magnesium zinc selenide Mg5Zn3Se8 in R3m, No. 160
functional: GGA-PBEsol
heat of formation: -0.93 eV atom⁻¹

barium bismuth niobium oxide Ba2BiNbO6 in P4/mmm, No. 123
functional: GGA-PBE
heat of formation: -2.31 eV atom⁻¹

CdSnSTe in P3m1
functional: GGA-PBE
remark: doubtful: it includes the strain energy of another functional's geometry
heat of formation: -0.29 eV atom⁻¹

PtCu intermetallic in P3m1, No. 156
functional: revPBE
remark: doubtful: it includes the strain energy of another functional's geometry
heat of formation: -0.10 eV atom⁻¹

In4PAs3 in Amm2, No. 38
functional: PET-MAD-S 1.6 (machine-learned potential)
heat of formation: -0.38 eV atom⁻¹

ZrTiSi2O8 in Pm, No. 6
functional: SevenNet-l3i5 (machine-learned potential)
heat of formation: -2.92 eV atom⁻¹

Sn4SSe2Te in Pm, No. 6
functional: DFT-LDA
heat of formation: -0.35 eV atom⁻¹

strontium calcium fluoride Sr2CaF6 in Immm, No. 71
functional: r²SCAN
remark: doubtful: it includes the strain energy of another functional's geometry
heat of formation: -4.24 eV atom⁻¹

SnCd3Se2Te2 in P4mm, No. 99
functional: PET-OMat-S (machine-learned potential)
remark: doubtful: it includes the strain energy of another functional's geometry
heat of formation: -0.36 eV atom⁻¹

Hg2SSe in P3m1, No. 156
functional: rSCAN
remark: doubtful: it includes the strain energy of another functional's geometry
heat of formation: -0.27 eV atom⁻¹

Mn2FePtZn4 in Pmmm
functional: PET-OMat-S (machine-learned potential)
heat of formation: -0.13 eV atom⁻¹

Li2Bi2SO3 in Imm2
functional: PBE+D3(BJ)
heat of formation: -1.24 eV atom⁻¹

hafnium ruthenium iridium oxide HfRu2IrO8 in C2/m, No. 12
functional: DFT-LDA
heat of formation: -1.97 eV atom⁻¹

calcium barium sulfide Ca3BaS in Pm-3m, No. 221
functional: GGA-PBE
heat of formation: -0.63 eV atom⁻¹

lead hafnium hydride PbHfH6 in R-3m, No. 166
functional: AM05
remark: doubtful: it includes the strain energy of another functional's geometry
heat of formation: 0.00 eV atom⁻¹

β-CdP2
functional: PET-MAD-S 1.6 (machine-learned potential)
heat of formation: -0.20 eV atom⁻¹